RPBE//rev-vdW-DF2 run on the reaction RuCp2* + H* → Ru(Cp)* + CpH* on Al/Ru-terminated RuAl(110) (remark: the path may rise further; a lower path, on which other bonds change too, may exist; only an estimate, as no saddle converged) finished: energy barrier measured from the isolated adsorbed reactants = 1.61 eV
optB88-vdW//rev-vdW-DF2 run on the reaction Ti(CH3)2* + H* → Ti(CH3)* + CH4* on Si/Ti-terminated C54-TiSi2(131) (axes a < b < c) (remark: the same calculation in rev-vdW-DF2 missed its lab check; the saddle is only one stage's, and another may be higher; DFT didn't follow the whole path) finished: energy barrier measured from the isolated adsorbed reactants = 1.42 eV
r²SCAN+rVV10//rev-vdW-DF2 run on the reaction Ni(tmeda)Cl* + AlH(CH3)2Cl* → Ni(tmeda)(CH3)Cl* + AlH(CH3)Cl* on Al-terminated NiAl(100), tmeda: tetramethylethylenediamine (remark: the same calculation in rev-vdW-DF2 missed its lab check; a bond is so stretched that an adsorbate may be little more than its pieces; only an estimate, as no saddle converged) finished: energy barrier measured from the isolated adsorbed reactants = 0.83 eV
optB88-vdW//rev-vdW-DF2 run on surface step HfNCl3* + H* → HfNCl2* + HCl* on the Hf/N-terminated (100) face of HfN (remark: the same calculation in rev-vdW-DF2 missed its lab check; freeing the products takes more than this barrier; a much lower path may exist; the path's real top is probably higher; only an estimate, as no saddle converged; a reactant or product has no intact minimum) finished: energy barrier measured from the isolated adsorbed reactants = 2.88 eV
rev-vdW-DF2 run on elementary step H2O* + Cl* → HCl* + OH* on Rh(100) (remark: this method missed its lab check; only an estimate, as no saddle converged; a reactant or product has no intact minimum) finished: energy barrier measured from the isolated adsorbed reactants = 1.75 eV
rev-vdW-DF2 run on elementary step CpZrCl3* + AlH3* → CpZrCl2* + AlH3Cl* on ZrAl3(110) (D0_23, Al-terminated) (remark: this method missed its lab check; the saddle is mainly another motion than the bond's breaking; further bonds break past the saddle) finished: energy barrier measured from the isolated adsorbed reactants = 0.51 eV
optB88-vdW//rev-vdW-DF2 run on surface reaction Al(CH3)3* + CuI* → Al(CH3)3I* + Cu* on an Al/Cu-terminated η2-CuAl(001) slab in the b < c < a axis setting (remark: the same calculation in rev-vdW-DF2 missed its lab check; further bonds break past the saddle) finished: energy barrier measured from the isolated adsorbed reactants = 1.16 eV
RPBE//rev-vdW-DF2 run on reaction of adsorbed Ti(CH3)Cl3 with adsorbed Al to form adsorbed Ti(CH3)Cl2 and adsorbed AlCl on the Al-terminated (110) facet of Al3Ti finished: energy barrier measured from the isolated adsorbed reactants = 0.79 eV
rev-vdW-DF2 run on the reaction Cu(iPr-amd)* + H* → Cu* + HiPr-amd* on Al-terminated θ-CuAl2(001) precovered with 16.4 H per nm², 1.83 nm² cell, HiPr-amd: N,N'-diisopropylacetamidine, iPr-amd: N,N'-diisopropylacetamidinate (remark: this method missed its lab check on clean surfaces' barriers; the surface itself rearranges; the layer rearranges into a higher form than its reference, and a lower one may exist; the barrier may be too high, as the path starts above the reactants' lowest state; may include a further rebuilding of the surface; the barrier may be too low, as DFT didn't follow the whole path) finished: energy barrier measured from the isolated adsorbed reactants = 2.27 eV
optB88-vdW//rev-vdW-DF2 run on reaction Ir(MeCp)(cod)* + O* → Ir(cyclo[CCH2CH2CHCHCH2CH2CH])(MeCp)* + OH* on Ir(100), cod: 1,5-cyclooctadiene (remark: the same calculation in rev-vdW-DF2 missed its lab check; a lower path, on which other bonds change too, may exist) finished: energy barrier measured from the isolated adsorbed reactants = 0.64 eV
RPBE//rev-vdW-DF2 run on step from cyclo[C(O)CCH2CH2CHCCH2CH2]* and O* (initial state) to cyclo[C(O)CCHCH2CHCCH2CH2]* and OH* (final state) on the Pt(111) facet finished: energy barrier measured from the isolated adsorbed reactants = 1.08 eV
rev-vdW-DF2 run on reaction MoH2Cp2* + H* → MoHCp2* + H2* on Mo(110) (remark: this method missed its lab check; an adsorbate's ring lies on the surface, and has nearly left its metal; the barrier may be far too high, as the path may not begin at the reactant's lowest pose; probably too high; only an estimate, as no saddle converged) finished: energy barrier measured from the isolated adsorbed reactants = 2.99 eV
r²SCAN+rVV10//rev-vdW-DF2 run on step CoCl2* + Si* → CoCl* + SiCl* on Si-terminated CoSi2(111) at a pre-existing Si coverage of 16.1 per nm², supercell area of 1.12 nm² (remark: the same calculation in rev-vdW-DF2 missed its lab check on clean surfaces' barriers; it may split as it lands; the barrier may be too low, as DFT didn't follow the whole path; DFT didn't follow the whole path) finished: energy barrier measured from the isolated adsorbed reactants = 0.50 eV
RPBE//rev-vdW-DF2 run on reaction Ru(CH2CHCHCH2)(PhEt)* + O* → Ru(cyclo[C(CHCH3)CHCHCHCHCH])(CH2CHCHCH2)* + OH* on Ru(0001), PhEt: ethylbenzene (remark: a bond is so stretched that an adsorbate may be little more than its pieces; the barrier may be too low, as DFT didn't follow the whole path; the barrier may be far too high, as the path may not begin at the reactant's lowest pose) finished: energy barrier measured from the isolated adsorbed reactants = 1.74 eV
RPBE//rev-vdW-DF2 run on SiH4_ads + I_ads → SiH3_ads + HI_ads on the Si-terminated tetragonal MoSi2(112) surface pre-covered by 5.6 iodine atoms per square nanometre, supercell area of 1.24 nm² (remark: the surface itself rearranges; the layer rearranges into a higher form than its reference, and a lower one may exist; the search may have missed a lower arrangement of the layer) finished: energy barrier measured from the isolated adsorbed reactants = 1.92 eV
r²SCAN+rVV10//rev-vdW-DF2 run on step SiH4* + I* → SiH3* + HI* on Si-terminated NbSi2(10-12) at a pre-existing I coverage of 5.2 per nm², supercell area of 1.53 nm² (remark: the same calculation in rev-vdW-DF2 missed its lab check on clean surfaces' barriers; the layer rearranges into a higher form than its reference, and a lower one may exist; the barrier may be too high, as the path starts above the reactants' lowest state) finished: energy barrier measured from the isolated adsorbed reactants = 2.47 eV